Ti5Hf3Si8 [#6] was studied in PET-OMat-S (machine-learned potential), where its energy of formation equals -0.78 eV/atom.

Within DFT-HSE06, Sr2CaPdAl3Ge2 [Amm2] is found to have a longitudinal speed of sound in a polycrystal of 5.053 km/s, a transverse speed of sound in a polycrystal of 3.037 km/s and an elastic Debye temperature of 355.9 K.

the CuMgCa(1 0 0) surface [#129] (film thickness 16.9 Å) was studied in DFT (LDA), where its density of states within about 0.2 eV of the Fermi level equals 0.702 states/eV per atom.

Within DFT-HSE06, a freestanding sheet of PbFCl-type PbFI (thickness of 2 layers) is found to have an electron affinity of 4.07 eV.

Within DFT-HSE06, the Si(As) defect in ZnCa2NAs [#123] (1 of 6 replaced) is found to have a substitution energy of 2.36 eV.

Within PET-MAD-S 1.6 (machine-learned potential), AsP2S6 [#162] (remark: doubtful: it includes the strain energy of another functional's geometry) is found to have an energy of formation of -0.06 eV/atom.

Within DFT-PBEsol, Hg substituting for Cu (site 1 of 2) in Cu3SbS4 [Pmn21] (1 in 12) is found to have a density of states within about 0.4 eV of the Fermi level of 0.363 states/eV per atom.

The (11-20) surface of ScMoO2 [R-3m] (10.6 Å film) was studied in DFT-r2SCAN, where its mean distance to the nearest neighbour equals 2.044 Å, its distance between the film's outermost nuclei equals 9.195 Å and its shortest distance between two atoms equals 1.980 Å.